First-principles data

Task: estimate the r2SCAN + Kubo-Greenwood on PBEsol geometries result for randomly placed Hf atoms on Ta sites in Ta [Im-3m] (3.0 per 100 lattice sites, atoms at rest, averaged over directions).
Answer: electrical resistivity in the T → 0 limit 3.0 μΩ·cm and ρ$_{res}$/c (c = defect concentration) 1.0 μΩ cm per % of sites

Task: estimate the HSE06-D3(BJ)//r2SCAN+rVV10 result for the reaction O-SiH2(NHtBu)* + HCOOH → O-SiH2(O2CH)* + tBuNH2 (co-reactant's ligand exchange; following O-H* + SiH2(NHtBu)2 → O-SiH2(NHtBu)* + tBuNH2; the grafted Si is bonded to one O of the surface) on α-cristobalite SiO2(101) with 4.9 single silanols per nm² (1.63 nm² cell) (remark: not checked against measurements).
Answer: ΔE$_{ads}$ of the pre-reaction complex (negative when bound) -0.74 eV, E$_{rxn}$ (non-interacting reactants to non-interacting products) 0.03 eV and final-state energy with the by-product desorbed, referenced to the isolated reactants (best site found) -0.14 eV

Task: estimate the binary-encounter-Bethe (BEB) theory on G0W0 levels//ωB97X-D3(BJ) result for gaseous AlH3(SMe2) (name: (dimethyl sulfide)trihydridoaluminium) (remark: this method missed its lab check).
Answer: peak electron-impact TICS 14.5 Å²

Q: What does rev-vdW-DF2 give for the band of the C-H stretch of CH bonded to two C and O (one mode per cell) at the reacting site after the step O-AlMe(OiPr)* + H2O → O-Al(OH)(OiPr)* + CH4 (earlier: AlMe2(OiPr) monomer binds at O-H and loses Me as CH4) on amorphous InGaZnO$_{4}$ surface carrying 6.9 × 10¹⁴ OH/cm² (lateral cell size 1.2 nm²) (remark: such values missed their lab check in r2SCAN+rVV10; one small patch, and a learned potential made the glass; the product may have lower forms)?
A: The wave number (harmonic) is 2946 cm⁻¹.

Q: What does DFT-LDA give for sodium and scandium co-doped zinc blende ZnO, 8.33 at.% Na and 8.33 at.% Sc on the cation sublattice (relaxed lattice parameters and positions (zero stress), one Zn$_{40}$Na$_{4}$Sc$_{4}$O$_{48}$ SQS, no configurational averaging) (remark: not checked against measurements)?
A: The energy referenced to the wurtzite polymorph is 13.4 meV per formula unit.

Q: What does DD-PBE0 on HSE06 geometries give for the Cu$_\text{Zn}$–S$_\text{O}$ complex in B4 ZnO (spin-1/2 center with charge 0, near-Cs symmetry)?
A: The combined contribution of all copper atoms to the net spin magnetisation is 0.69 electrons, the combined contribution of all oxygen atoms to the net spin magnetisation is 0.17 electrons, the combined contribution of all sulfur atoms to the net spin magnetisation is 0.12 electrons and the combined contribution of all zinc atoms to the net spin magnetisation is 0.02 electrons.

Q: What does optB86b-vdW on r2SCAN geometries give for vacancy-mediated palladium diffusion in Ti$_{2}$AlC [#194] (substitutional on the Al site, paired with V_Al) (remark: the same calculation in r2SCAN missed its lab check)?
A: The activation energy of diffusion at a fixed vacancy concentration is 0.71 eV.

Task: estimate the binary-encounter-Bethe (BEB) theory on Hartree-Fock orbitals with an ωB97M-V threshold result for gaseous In(OEt) (name: ethoxoindium) (remark: this method missed its lab check).
Answer: peak electron-impact TICS 11.2 Å²